DFT results

RhAl3 (space group Cmcm); SOGGA11; volume: 15.5 Å³/atom